Computed values

When a surface Ru atom (bonded to O and 9 Ru, and to N of the adsorbate; 1.1 Å below the adsorbate-free surface's top heavy atom; one of 2 alike) beside reacted NF3 (split into FN (on Ru) and 2 × F (on Ru)) on (0001) face of ruthenium with 25% of its hcp hollows filled by oxygen in a 2×2 superstructure (coverage = 0.99/nm2) is calculated with PBEsol ΔSCF on r²SCAN+rVV10 geometries (remark: its lab check passed, but had no case like this; other products may be lower), the binding energy E_b of the ruthenium 3d5/2 level with respect to the Fermi energy after calibration to one experimental line is 280.26 eV and the Ru 3d5/2 core-level shift with respect to the substrate line is 0.27 eV.